Task: estimate the r²SCAN result for barium molybdate (space group I41/amd).
Answer: optical dielectric constant 2.99, min ω_opt(Γ) 56 cm^-1 and frequency of the highest optical mode at the Γ point (LO–TO splitting included) 927 cm^-1

Task: estimate the r²SCAN result for Rb3TeO4F (space group P-43m).
Answer: optical dielectric constant 2.32, min ω_opt(Γ) 45 cm^-1 and frequency of the highest optical mode at the Γ point (LO–TO splitting included) 825 cm^-1